RhCuAl6 (space group P4/mmm); DFT (r2SCAN); V/N 14.5 A^3/atom
PdPtNi2GeSi (space group P4mm, No. 99), uniaxially strained by -0.8% along [110]; hybrid DFT (HSE06); computed band-gap energy 0.00 eV
Sn3Ge3SeSTe4 (space group Cm, No. 8); PBE0; V/N 28.7 A^3/atom
Nb2TiSnS8 (space group P-1, No. 2); rVV10 (remark: without LO-TO splitting); maximum zone-center phonon frequency (no LO-TO splitting) 323 cm-1
ScKSe2 (space group R3m); MS2; computed direct band gap 2.171 eV
Sc2MnAuC (space group P4/mmm, No. 123), P = 4 GPa; DFT-PBEsol (remark: not the ground state); V/N 14.5 A^3/atom
SnPtS2Se2 (space group P-3m1), +2% biaxial strain in the (0001) plane; rev-vdW-DF2 (remark: doubtful: it relaxed to a cell whose proportions differ from the given one's by over 8%); V/N 22.5 A^3/atom
Cu2GaBSe4 (space group I-4, No. 82); hybrid DFT (HSE06); V/N 19.5 A^3/atom
Nd2Ir3Pt (space group R-3m, No. 166); MACE-MPA-0 (machine-learned potential); Voigt–Reuss–Hill shear modulus 54.55 GPa; VRH Young's modulus 147.6 GPa; highest phonon frequency at q = 0 for the cell used in the calculation 189.8 cm-1; formation energy referenced to the Fd-3m phases of NdPt2 and NdIr2 18.01 meV atom⁻¹; VRH Poisson's ratio 0.353; longitudinal wave velocity of the polycrystalline aggregate 3.969 km/s
ferroelectric LiNbO3 (space group R3c); hybrid DFT (HSE06); ρ 4.672 g/cc; mean NN distance 1.906 Å; cell length a 5.130 Å; unit-cell edge length c 13.83 Å; shortest distance between niobium and a neighbouring atom 1.867 Å [lab value: density = 4.7 g/cm³ (point group 3m, single crystal), a = 5.148, c = 13.863 Å (hexagonal axes)]
CaMnBr4Cl2 (space group C2); PBEsol+DMFT; largest long-lived d-shell local moment in the paramagnetic state 3.364 μB; maximum instantaneous local moment of a d shell 3.569 μB
Nb6CuAg3 (space group Amm2, No. 38); AM05; DOS within ~0.4 eV of EF 0.639 states/eV per atom
In2AlAsSb2 (space group I-4m2, No. 119), (001) plane strained biaxially by +1.5%; DFT (r2SCAN); lowest zone-center optical phonon frequency (negative if imaginary) 51.09 cm-1; average κL at 300 K 15.09 W/(m K); basal-plane (⊥ c) lattice thermal conductivity at T = 300 K 16.95 W/(m K); average lattice thermal conductivity of the isotopically pure crystal at 300 K 15.18 W/(m K)
LaZn2HgSi (space group I4mm); optB86b-vdW (remark: doubtful: it includes the strain energy of another functional's geometry); enthalpy of formation -0.42 eV atom⁻¹
BaSrBi2B2S8 (space group Cm); DFT (LDA) (remark: doubtful: it includes the strain energy of another functional's geometry); formation energy referenced to the C2/m phases of BaBiBS4 and SrBiBS4 1.315 meV atom⁻¹
ordered Mg0.5Zn0.5InF3 (space group Fm-3m, No. 225); GAM; enthalpy of formation -2.44 eV atom⁻¹